Relaxed structures from a DFT study of the reaction Si-H* + Ti(NMe2)4 → Si-Ti(NMe2)3* + HNMe2 (ligand exchange on a hydrogen-ended surface) on Si(111), with one H on each top Si atom

They can include metastable forms, forms that only their symmetry keeps from distorting, and reference structures, such as a clean host or a free molecule. Many lattices were held, and may come from another functional. Learned potentials proposed many of the starting structures, and made any amorphous part.

A slab (8 C, 42 H, 4 N, 54 Si and 1 Ti atoms), relaxed in r2SCAN+rVV10 with the first 27 atoms held:
109
Lattice="11.531 0 0 -5.7655 9.9861 0 0 0 30" pbc="T T F"
H 1.922 1.11 6
H 5.765 1.11 6
H 9.609 1.11 6
H 0 4.438 6
H 3.844 4.438 6
H 7.687 4.438 6
H -1.922 7.767 6
H 1.922 7.767 6
H 5.766 7.767 6
Si 1.922 1.11 7.496
Si 5.765 1.11 7.496
Si 9.609 1.11 7.496
Si 0 4.438 7.496
Si 3.844 4.438 7.496
Si 7.687 4.438 7.496
Si -1.922 7.767 7.496
Si 1.922 7.767 7.496
Si 5.766 7.767 7.496
Si 0 0 8.28
Si 3.844 0 8.28
Si 7.687 0 8.28
Si -1.922 3.329 8.28
Si 1.922 3.329 8.28
Si 5.766 3.329 8.28
Si -3.844 6.657 8.28
Si 0 6.657 8.28
Si 3.844 6.657 8.28
Si 0.002 0.001 10.625
Si 3.848 0 10.624
Si 7.685 0.003 10.626
Si -1.923 3.329 10.632
Si 1.925 3.329 10.626
Si 5.77 3.331 10.631
Si -0.006 6.653 10.629
Si 3.842 6.653 10.624
Si 7.686 6.656 10.631
Si 0.004 2.221 11.41
Si 3.848 2.218 11.408
Si 7.69 2.219 11.427
Si -1.927 5.545 11.429
Si 1.919 5.548 11.41
Si 5.763 5.55 11.422
Si -3.838 8.878 11.405
Si 0.002 8.873 11.411
Si 3.842 8.873 11.39
Si 3.843 8.872 13.729
Si 0.009 2.219 13.758
Si 3.85 2.216 13.755
Si 7.694 2.217 13.785
Si -1.932 5.542 13.786
Si 1.916 5.547 13.759
Si 5.759 5.554 13.778
Si -3.835 8.882 13.751
Si 0.004 8.871 13.76
Si 1.93 1.11 14.521
Si 5.767 1.101 14.523
Si 9.628 1.091 14.503
Si 0 4.435 14.531
Si 3.834 4.432 14.518
Si -1.92 7.768 14.527
Si 1.931 7.767 14.518
Si 5.769 7.789 14.504
Si 7.671 4.437 14.551
H 9.681 1.028 15.992
H 1.932 1.106 16.017
H 5.748 1.087 16.018
H 0.023 4.432 16.026
H 3.805 4.403 16.011
H 7.624 4.442 16.046
H -1.917 7.788 16.023
H 1.946 7.776 16.014
H 5.765 7.862 15.994
H 9.364 3.122 17.026
H 5.207 6.012 17.119
H 7.863 1.074 17.414
H 7.731 6.576 17.407
H 5.25 2.861 17.779
C 9.345 3.247 18.121
C 5.189 5.947 18.219
H -2.069 4.316 18.326
C 7.97 1.314 18.485
H 4.608 1.384 18.516
H -1.296 2.73 18.519
H 3.639 2.876 18.517
H 4.4 5.245 18.501
C 7.509 6.489 18.485
C 4.662 2.479 18.627
H 4.905 6.945 18.593
N 8.129 2.734 18.707
N 6.463 5.528 18.753
H -4.303 7.495 18.84
H 8.844 0.752 18.853
H 7.084 0.94 19.005
H -3.094 6.21 18.996
Ti 6.864 3.859 19.621
N 5.267 2.87 19.883
H 4.499 1.283 21.044
C 4.556 2.384 21.038
H 3.521 2.76 21.065
N 7.621 4.261 21.33
H 8.887 2.593 21.41
H 6.536 6.046 21.542
H 5.062 2.706 21.95
C 8.622 3.468 22.009
C 7.269 5.445 22.086
H -1.99 4.049 22.195
H -3.38 6.076 22.285
H 8.261 3.117 22.989
H 6.835 5.182 23.065

A slab (8 C, 42 H, 4 N, 54 Si and 1 Ti atoms), relaxed in r2SCAN+rVV10 with the first 27 atoms held:
109
Lattice="11.531 0 0 -5.7655 9.9861 0 0 0 30" pbc="T T F"
H 1.922 1.11 6
H 5.765 1.11 6
H 9.609 1.11 6
H 0 4.438 6
H 3.844 4.438 6
H 7.687 4.438 6
H -1.922 7.767 6
H 1.922 7.767 6
H 5.766 7.767 6
Si 1.922 1.11 7.496
Si 5.765 1.11 7.496
Si 9.609 1.11 7.496
Si 0 4.438 7.496
Si 3.844 4.438 7.496
Si 7.687 4.438 7.496
Si -1.922 7.767 7.496
Si 1.922 7.767 7.496
Si 5.766 7.767 7.496
Si 0 0 8.28
Si 3.844 0 8.28
Si 7.687 0 8.28
Si -1.922 3.329 8.28
Si 1.922 3.329 8.28
Si 5.766 3.329 8.28
Si -3.844 6.657 8.28
Si 0 6.657 8.28
Si 3.844 6.657 8.28
Si 0 0.001 10.626
Si 3.847 0 10.625
Si 7.691 0.001 10.627
Si -1.922 3.331 10.632
Si 1.922 3.327 10.628
Si 5.767 3.326 10.628
Si -3.842 6.655 10.629
Si -0.003 6.654 10.628
Si 3.843 6.656 10.625
Si 0 2.218 11.416
Si 3.844 2.218 11.414
Si 7.69 2.218 11.419
Si -1.922 5.547 11.431
Si 1.921 5.547 11.408
Si 5.765 5.546 11.407
Si -3.841 8.878 11.403
Si 0.005 8.874 11.404
Si 3.846 8.874 11.411
Si -3.838 8.88 13.748
Si 0.007 8.873 13.75
Si 0 2.216 13.768
Si 3.845 2.217 13.765
Si 7.69 2.219 13.772
Si -1.926 5.547 13.79
Si 1.92 5.546 13.756
Si 5.764 5.545 13.754
Si 3.85 8.87 13.761
Si 1.924 1.106 14.525
Si 5.768 1.101 14.516
Si 9.612 1.1 14.526
Si 0.006 4.434 14.531
Si 3.842 4.44 14.517
Si 7.674 4.438 14.538
Si -1.917 7.78 14.519
Si 1.926 7.763 14.52
Si 5.779 7.764 14.509
H 1.928 1.094 16.022
H 5.763 1.079 16.01
H 9.618 1.079 16.021
H 0.04 4.426 16.026
H 3.831 4.447 16.011
H 7.618 4.451 16.032
H -1.915 7.831 16.012
H 1.922 7.762 16.017
H 5.804 7.763 16.001
H -2.057 5.574 17.026
H 9.176 3.16 17.327
H 5.894 3.469 17.503
H 4.245 7.042 17.507
H 4.334 2.85 18.075
C -2.267 5.706 18.101
H 6.33 8.394 18.132
H 5.798 1.852 18.222
H -2.732 6.689 18.222
C 5.413 2.883 18.299
H 4 5.489 18.33
C 8.988 3.352 18.398
C 4.363 6.511 18.466
N 8.41 4.659 18.606
H -1.292 5.724 18.617
H 8.325 2.567 18.773
H -1.571 3.252 18.911
N 5.736 6.508 18.912
C 6.257 7.847 19.087
H 3.701 7.014 19.192
Ti 6.769 5.018 19.549
H -4.274 7.823 19.535
N 5.685 3.457 19.598
H 5.615 8.444 19.756
H 3.996 2.671 20.589
H 5.453 1.669 20.698
C 5.094 2.711 20.68
H -2.443 4.411 21.319
N 7.25 5.417 21.355
H 5.342 3.174 21.637
H 5.503 6.523 21.717
C 8.474 5.001 22.003
C 6.42 6.219 22.228
H -2.462 5.866 22.339
H 6.945 7.13 22.561
H 8.267 4.387 22.895
H 6.136 5.662 23.136

A slab (8 C, 42 H, 4 N, 54 Si and 1 Ti atoms), relaxed in r2SCAN+rVV10 with the first 27 atoms held:
109
Lattice="11.531 0 0 -5.7655 9.9861 0 0 0 30" pbc="T T F"
H 1.922 1.11 6
H 5.766 1.11 6
H 9.609 1.11 6
H 0 4.438 6
H 3.844 4.438 6
H 7.687 4.438 6
H -1.922 7.767 6
H 1.922 7.767 6
H 5.766 7.767 6
Si 1.922 1.11 7.496
Si 5.766 1.11 7.496
Si 9.609 1.11 7.496
Si 0 4.438 7.496
Si 3.844 4.438 7.496
Si 7.687 4.438 7.496
Si -1.922 7.767 7.496
Si 1.922 7.767 7.496
Si 5.766 7.767 7.496
Si 0 0 8.28
Si 3.844 0 8.28
Si 7.687 0 8.28
Si -1.922 3.329 8.28
Si 1.922 3.329 8.28
Si 5.766 3.329 8.28
Si -3.844 6.658 8.28
Si 0 6.658 8.28
Si 3.844 6.658 8.28
Si -0.001 0 10.629
Si 3.842 0.007 10.624
Si -1.92 3.331 10.63
Si 1.924 3.327 10.63
Si 5.766 3.328 10.628
Si -3.841 6.659 10.628
Si -0.006 6.65 10.624
Si 3.843 6.659 10.629
Si 1.93 9.983 10.623
Si 0.001 2.219 11.417
Si 3.847 2.222 11.426
Si 7.691 2.215 11.406
Si -1.926 5.546 11.431
Si 1.92 5.548 11.41
Si 5.767 5.549 11.407
Si -3.841 8.88 11.409
Si 0.001 8.875 11.377
Si 3.848 8.874 11.428
Si 0.002 8.874 13.708
Si 0.002 2.218 13.77
Si 3.852 2.226 13.785
Si 7.692 2.211 13.752
Si -1.932 5.546 13.792
Si 1.917 5.549 13.759
Si 5.77 5.551 13.753
Si -3.837 8.883 13.757
Si 3.851 8.869 13.786
Si 1.927 1.112 14.532
Si 5.778 1.087 14.503
Si 9.612 1.108 14.531
Si 0 4.437 14.533
Si 7.671 4.421 14.531
Si 3.846 4.457 14.523
Si -1.908 7.783 14.509
Si 1.904 7.77 14.508
Si 5.787 7.762 14.53
H 5.812 1.011 15.993
H 1.919 1.1 16.029
H 9.602 1.125 16.027
H 0.016 4.434 16.03
H 7.609 4.381 16.023
H 3.856 4.51 16.016
H 5.833 7.74 16.023
H 1.824 7.784 15.999
H -1.857 7.853 16
H 4.28 2.565 17.132
H -2.698 5.94 17.132
H 3.961 8.224 17.246
H 3.468 6.533 17.425
H -3.869 7.177 17.634
H 5.943 2.763 17.711
C 4.896 2.758 18.025
C -3.258 6.345 17.991
C 3.775 7.423 17.981
H 2.509 4.059 18.079
H 8.662 3.657 18.165
N 4.548 4.012 18.643
N 7.447 5.334 18.601
H 2.923 7.755 18.6
H 4.743 1.906 18.709
H -2.505 6.741 18.696
H 5.719 9.12 18.731
N 4.951 7.154 18.771
C 3.144 4.101 18.98
C 8.212 4.18 19.025
Ti 5.656 5.437 19.257
H 2.924 5.046 19.492
C 5.43 8.337 19.453
H 2.828 3.28 19.644
H 7.574 3.463 19.555
H -2.499 4.462 19.706
H 6.31 8.109 20.063
H 4.664 8.769 20.118
N 5.848 5.304 21.171
H 7.656 6.376 21.175
H 4.128 4.153 21.536
C 6.954 5.913 21.876
C 4.954 4.621 22.077
H 7.515 5.168 22.464
H 5.477 3.826 22.636
H 6.616 6.691 22.58
H 4.525 5.309 22.824
